gas-phase DEA channel TaCl$_3$(NH$_2$) + e⁻ → TaCl$_3$ + NH$_2$⁻; PBE0-D3(BJ)//ωB97X-D3(BJ) (remark: not checked against measurements; a ground state's spin is unsure); thermochemical threshold energy at 0 K 3.54 eV
O-atom loss on electron ionization of gaseous MnO$_3$ (products: MnO$_2$⁺ + O + 2 e⁻); r2SCAN-D4//ωB97X-D3(BJ) (remark: not checked against measurements; the double hybrid and the other functionals disagree; a ground state's spin is unsure); thermochemical threshold energy at 0 K 14.58 eV
gas-phase reaction Al(N(CH3)2)2Br → Al(N(CH3)2)2 + Br; a collision-limit estimate on r2SCAN-D4//PBE0-D3(BJ) with Lindemann falloff (remark: not checked against measurements); log10 of an upper bound on the rate constant in s⁻¹ (300 °C, in 100 Pa of N2) -22.2
amorphous In-Ga-Zn-O (In:Ga:Zn = 3:1:1), O atom (bonded to 2 In, 1 Ga and 1 Zn; 3.89 Å from the defect) at interstitial H (charge +1; as a hydroxyl; nearest metals In at 2.4 Å, In at 2.5 Å, In at 2.6 Å, Ga at 3.1 Å and In at 3.1 Å); r²SCAN (remark: such values missed their lab check; a learned potential made the glass; the sign means little, as η is near 1); quadrupole coupling C_Q of ¹⁷O -1.75 MHz; field-gradient asymmetry η 0.90
gaseous Zr(NEt2), name: (diethylamido)zirconium; binary-encounter-Bethe (BEB) theory on Hartree-Fock orbitals with an ωB97M-V threshold (remark: not checked against measurements; Hartree-Fock's electronic state may differ from DFT's; a ground state's spin is unsure); total electron-impact ionization cross section at 50 eV 18.3 Å²; total electron-impact ionization cross section at 70 eV 18.8 Å²; total electron-impact ionization cross section at 100 eV 17.9 Å²; total electron-impact ionization cross section at 200 eV 13.8 Å²; total electron-impact ionization cross section at 500 eV 8.00 Å²; total electron-impact ionization cross section at 1000 eV 4.82 Å²
Al3Sc (space group Pm-3m), Mg migration by the vacancy mechanism, on Al's site, paired with a vacancy of Al; RPBE on r2SCAN geometries (remark: the same calculation in r2SCAN missed its lab check); activation energy of diffusion at a fixed vacancy concentration 0.97 eV
cubic boron monoarsenide, phosphorus replacing arsenic, neutral charge state; r2SCAN + T-matrix and Boltzmann transport (remark: this method missed its lab check); threshold defect concentration (lowering the lattice thermal conductivity at 300 K by 10%) 1.1e+18 cm⁻³; threshold defect concentration (lowering the lattice thermal conductivity at 300 K by 50%) 1.2e+19 cm⁻³
H-covered Si(110) surface, apart from the reacting sites, reaction SiH2Cl2(g) → SiH2Cl* + Cl* (dissociative adsorption) at two bonded surface atoms (bare Si and bare Si), surface cell area 1.25 nm²; rev-vdW-DF2//r2SCAN+rVV10 (remark: not checked against measurements); adsorption energy before reaction (negative if bound) -0.39 eV; reaction energy (from the separated reactants to the product) -2.11 eV
amorphous Si$_3$N$_4$ surface with 4.3 F atoms and 4.3 NH groups per nm², reaction aniline → NHPh* + H* (by N-H scission, opening one of the surface's Si-N bonds), 1.16 nm² surface unit cell; r2SCAN+rVV10 (remark: this method missed its lab check on barriers; its edge-sharing tetrahedra may be unusually reactive; one patch of a glass that a learned potential made; the slab has a lower form); activation barrier (from the adsorbed state) 1.13 eV; transition-state energy (relative to the separated reactants) 0.21 eV
Hf$_{0.5}$Zr$_{0.5}$O$_2$ (polar orthorhombic Pca2₁) doped with Mn on 6.25% of the cation sublattice and charge-balanced by vacancies on 3.12% of O sites, unstressed, one Hf$_{15}$Zr$_{15}$Mn$_2$O$_{62}$ SQS, uniform polarization inversion, polar → tetragonal → reversed polar; GGA-PBEsol (remark: the same calculation in r2SCAN+rVV10 missed its lab check; real films switch at far lower fields); intrinsic coercive field from the path's steepest slope (forward) 10.4 MV/cm; intrinsic coercive field from the path's steepest slope (backward) 6.6 MV/cm
fluorinated bixbyite In2O3(111), with 3.4 F per nm², top In atom (originally bonded to 3 O and 3 F) carrying 1 Cl (the surface has 1 F fewer), 1.78 nm² cell; r2SCAN+rVV10; Bader charge of the In atom 1.97 e; outward displacement of the In atom 0.01 Å; length of the In atom's shortest bond to the surface 2.10 Å; number of the In atom's remaining bonds to the surface 5
reduced-density amorphous InGaZnO$_4$ (ρ = 4.75 g cm⁻³), O atom (bonded to 2 In and 2 Zn; 2.98 Å from the defect) at an O vacancy holding two H (charge 0; as two H on metals; the missing O was bonded to 2 In, 1 Ga and 1 Zn; nearest metals Zn at 2.0 Å, Ga at 2.4 Å, In at 2.5 Å, In at 2.5 Å and Ga at 3.3 Å); LAK on r2SCAN geometries (remark: such values missed their lab check; a learned potential made the glass); quadrupole coupling C_Q of ¹⁷O 2.81 MHz
pristine tetragonal SrTiO$_3$(001) with SrO termination, etch step *OH + *OH → *O + H2O(g) (H2O forming from OH and a neighbouring OH; once the site has reacted with 2 HCl), surface unit cell of 1.21 nm²; RPBE//r2SCAN+rVV10 (remark: not checked against measurements; the initial surface may have a lower form); reaction energy (to the separated products) 0.91 eV
amorphous SiO$_2$ with 4.1 OH/nm², reaction O-H* + Hf(OtBu)4 → O-Hf(OtBu)3* + tBuOH (Hf(OtBu)4 = tetrakis(tert-butoxo)hafnium) at a full inhibitor layer of trimethoxy(propyl)silane (bound by Si(nPr)(OMe)3 + H* → SiC5H13O2* + CH4O; 2.8 per nm²), less one molecule per cell,, cell footprint 1.45 nm², gas pressure set to 10 Pa; transition-state theory on rev-vdW-DF2//r2SCAN+rVV10 (remark: not checked against measurements; crowded by its periodic images; one patch of a glass that a learned potential made; the slab has a lower form; with estimated vibrations); Arrhenius activation energy of the reaction from the adsorbed state (250 °C) 1.85 eV; log10 of the rate constant of the reaction from the adsorbed state in s⁻¹ (250 °C) -9.7
Hf(MeCp)2Me(OMe) adsorbed on bare RuO2(110), 0.85 intact molecules per nm²; r2SCAN+rVV10 (remark: partly dissociated, with a bond stretched by over 18%; the slab's magnetism is unchecked; the slab's magnetism is probably much exaggerated; at best metastable, as a reacted form is lower in r2SCAN+rVV10; a bond of the surface opens); shortest bond from adsorbate O to surface Ru 2.20 Å; shortest bond from adsorbate Hf to surface O 2.15 Å; shortest bond from adsorbate C to surface O 1.44 Å; largest change in Hf-C bond length on adsorption 0.607 Å; largest change in Hf-O bond length on adsorption 0.090 Å; largest change in C-O bond length on adsorption 0.051 Å
amorphous In-Ga-Zn-O (In:Ga:Zn = 5:1:6), O atom (bonded to 1 In, 1 Ga and 1 Zn; 3.81 Å from the defect) at an O vacancy holding one H (charge -1; as H on metal; the missing O was bonded to 1 In, 1 Ga and 1 Zn; nearest metals Ga at 1.6 Å, In at 2.2 Å, Zn at 2.9 Å, In at 3.3 Å and In at 3.5 Å); LAK on r2SCAN geometries (remark: such values missed their lab check; a learned potential made the glass; it may ionize in a larger cell; metals trap two of the electrons, and in HSE06 such forms are almost never as stable as charge +1); quadrupole coupling C_Q of ¹⁷O -4.33 MHz
dissociative electron attachment to gas-phase CuF$_2$ yielding CuF⁻ + F; B2GP-PLYP-D3(BJ)//ωB97X-D3(BJ) (remark: not checked against measurements); thermochemical threshold energy at 0 K 2.05 eV
the reaction CH3CH* → CH3C* + H* on Si-terminated HfSi(210) (axes b < c < a); harmonic transition-state theory on r2SCAN+rVV10//rev-vdW-DF2 (remark: the same calculation in rev-vdW-DF2 missed its lab check on barriers); log10 of the forward rate constant in s⁻¹ (200 °C) 2.2; log10 of the forward rate constant in s⁻¹ (300 °C) 4.1; log10 of the forward rate constant in s⁻¹ (400 °C) 5.5; log10 of the backward rate constant in s⁻¹ (300 °C, per site at unit coverages) 6.8
NH$_2$-covered Al-terminated Al$_3$Ta(110), 1.4 nm² surface supercell; rev-vdW-DF2 (remark: the surface itself rearranges; at best metastable in rev-vdW-DF2; may be far too high, as forms that rebuild the surface were set aside); work function (15.8 per nm²) 2.31 eV; mean Bader charge per adsorbate (15.8 per nm²) -0.85 e
gas-phase formation of Zn(CH$_3$)Cl and CH$_4$ from Zn(CH$_3$)$_2$ and HCl by protonolysis; ωB97X-D3(BJ); activation entropy at 298 K and 1 bar (from separated reactants, singlet path) -125.4 J/(mol K); zero-point contribution to the activation enthalpy (from separated reactants, singlet path) 0.4 kJ/mol
O vacancy in amorphous Ga–Zn–O with a cation ratio Ga:Zn of 1:2, averaged over samples; HISS + transition-state theory with r2SCAN prefactors (remark: a learned potential made the glass; not checked against measurements); activation energy of the defect's diffusivity (charge +2, 100 to 400 °C) 1.60 eV
bare W(110), reaction [C5H14NSi]* + Hf(OiPr)4 → OiPr* + [C5H14NSi]Hf(OiPr)3* (Hf(OiPr)4 = tetraisopropoxohafnium) at a full inhibitor layer of (dimethylamino)trimethylsilane (bound by SiMe3(NMe2) → SiC5H14N* + ½ H2; 2.0 per nm²), 1.48 nm² cell; rev-vdW-DF2//r2SCAN+rVV10 (remark: not checked against measurements); transition-state energy (relative to the separated reactants) 1.84 eV; activation barrier (from the adsorbed state) 2.56 eV; reaction energy (from the separated reactants to the adsorbed products) 0.38 eV
(benzene)(1,3-cyclohexadiene)ruthenium adsorbed on hydroxylated α-Al2O3(0001), with 15.3 bridging OH per nm², 0.73 intact molecules per nm²; r2SCAN+rVV10; deformation energy of the surface 0.03 eV; deformation energy of the adsorbate 0.02 eV; interaction energy of the deformed adsorbate and surface -0.89 eV; nonlocal dispersion term of the adsorption energy -0.49 eV
Pca2₁ ZrO$_2$ with 12.5% Ce on the cation sites, mechanically free, single SQS configuration Zr$_{28}$Ce$_4$O$_{64}$, uniform polarization flip, spacer layers turn polar and polar layers turn into spacers; GGA-PBEsol (remark: the same calculation in r2SCAN+rVV10 missed its lab check; real films switch at far lower fields); intrinsic coercive field from the path's steepest slope (forward) 6.6 MV/cm; intrinsic coercive field from the path's steepest slope (backward) 5.8 MV/cm